First-principles data

We ran PBE0 on fluorite magnesium difluoride in Fm-3m and found that its calculated E_g^dir is 9.799 eV. In the lab, MgF2 (P42/mnm) shows a band gap of 12.0 eV.
We ran GGA-PBEsol on Li2Mn3GaO8 (lithium manganese gallium oxide) in R-3m (at 4 GPa) and found that its volume per atom is 9.3 A^3/atom.
We ran PET-OMat-S (machine-learned potential) on potassium dichloroargentate(I) (KAgCl2) in P-3m1 and found that its elastic constant C11 is 36.74 GPa, its elastic constant C12 is 21.85 GPa, its elastic constant C13 is 17.96 GPa, its elastic constant C33 is 48.97 GPa and its elastic constant C44 is -0.09 GPa.
We ran MACE-MPA-0+D3(BJ) (machine-learned potential) on AlB3N4 in Pmm2 (at 1.5 GPa) and found that its lowest zone-centre optic mode frequency (negative when imaginary) is -243.8 cm^-1.
When ordered Sc0.5In0.5N in R-3m is calculated with PET-MAD-S 1.6 (machine-learned potential), the volume per atom is 11.9 A^3/atom.
When CePbGa2O6 (cerium lead gallium oxide) in R32 is calculated with SevenNet-0 (machine-learned potential), the lowest zone-centre optic mode frequency (negative when imaginary) is -105.8 cm^-1.
When ordered ZrSi0.5Ge0.5 in Pmmm is calculated with GGA-PBE, the ΔE_f is -0.59 eV per atom.
We ran GLLB-SC on BaSrZr2O6 (barium strontium zirconium oxide) in Fm-3m (-2.4% biaxial strain in the (001) plane) and found that its electron effective mass is 0.55 m_0.
When ordered In0.5Ga0.5N in P3m1 (+1.5% uniaxial strain along [1-100], other dimensions held) is calculated with GGA-PBEsol, the elastic strain energy is 2.161 meV per atom and the uniaxial stress (tension positive) is 3.645 GPa.
When La2FeAlO6 (lanthanum iron aluminum oxide) in I4/m (+1.5% biaxial strain in the (110) plane) is calculated with GGA-PBE (remark: doubtful: the cells may be in different spin or electronic states, so their differences needn't come from the stated change), the magnetization M is 0.50 μ_B/atom.
When Sr3Ti2ZrO9 (strontium titanium zirconium oxide) in P4/mmm is calculated with GGA-PBE, the ΔE_f is -3.16 eV per atom.
When InGaAl2N4 in Aem2 is calculated with r²SCAN, the configurational energy (Pmm2 ordering taken as zero) is -0.504 meV per atom.